Computed values

GaAlAsP in Pm, 3/3 SL / DFT (PBEsol) / directionally averaged hole effective mass (harmonic mean): 0.254 m₀
Sr2BiTaO6 in Amm2 / DFT (PBEsol) (remark: doubtful) / directionally averaged hole effective mass (harmonic mean): 2.005 m₀
YInN2 in R-3m / DFT (PBE) / directionally averaged hole effective mass (harmonic mean): 0.625 m₀
In₂GaAlP₄ in Pmm2 / DFT-LDA / directionally averaged hole effective mass (harmonic mean): 0.206 m₀